Simulation summary

Lu2CCl2 in R-3m
functional: r²SCAN+D4
total magnetic moment per atom: 0.00 μ_B/atom

Rb2YInCl6 in P21/c
functional: HSE06+D3
total magnetic moment per atom: 0.00 μ_B/atom

TlCu2S2 in I4/mmm
functional: r²SCAN+rVV10
total magnetic moment per atom: 0.00 μ_B/atom

K4AgPbBi2 in Pma2
functional: r²SCAN+rVV10
total magnetic moment per atom: 0.00 μ_B/atom